Simulation summary

organosilicate glass (SiCOH) with 25% of its bridges as Si-CH2-Si (Si32C16O48H32 model), reaction Si-C + HBr → Si-Br + H-C of one molecule with one Si-C bond, a single typical 1.85 Å bond between the attacked Si (bound to 2 O, 2 C) and the leaving C (bound to 2 H, 2 Si, angles to the bond 110°, 110°, 111°) / r2SCAN+rVV10 (remark: this method missed its lab check on reaction energies; the glass is a bond-switching model) / E(product) − E(empty glass) − E(free molecule) 0.05 eV
the reaction H2* → 2 H* on Mo(110) precovered with 1.7 acac per nm², 1.75 nm² cell, acac: acetylacetonate / optB88-vdW//rev-vdW-DF2 (remark: not checked against measurements; the search may have missed a lower arrangement of the layer) / reaction energy at infinite separation of the adsorbed species -1.11 eV